Calculated properties

optB88-vdW gives Hf3ZrTi2N6 (space group C2/m) a formation energy of -2.07 eV per atom.
DFT (PBEsol) predicts that Hf2SnGeO8 (space group No. 71) has a formation energy of -2.67 eV per atom.
SCAN predicts that In4Al2B2Sb3As5 (space group No. 6) (remark: doubtful: it includes the strain energy of another functional's geometry) has a formation energy of -0.05 eV per atom.
DFT (PBE) gives LaYAl2O6 (space group No. 155) (remark: doubtful: it includes the strain energy of another functional's geometry) a formation energy of -3.29 eV per atom.
SevenNet-0 (machine-learned potential) gives Pb2HfSnO6 (space group No. 83) a formation energy of -2.02 eV per atom.
DFT (PBE) predicts that AlSn (space group No. 221) has a formation energy of 0.19 eV per atom.
PET-OMat-S (machine-learned potential) gives Cs3NbAl2C3 (space group P-62m) a formation energy of 0.52 eV per atom.
rVV10 predicts that La2Ag2Zr3O10 (space group No. 139) (remark: doubtful: it includes the strain energy of another functional's geometry) has a formation energy of -2.91 eV per atom.
MACE-MPA-0 (machine-learned potential) predicts that AuGaS2 (space group No. 12) has a formation energy of -0.20 eV per atom.
rev-vdW-DF2 gives CrTaTe4 (space group No. 10) a formation energy of -0.22 eV per atom.
DFT-LDA gives Sr2TiNbO6 (space group P4/mmm) a formation energy of -3.40 eV per atom.
SCAN predicts that TaHf2NbSi4 (space group No. 47) (remark: doubtful: it includes the strain energy of another functional's geometry) has a formation energy of -0.35 eV per atom.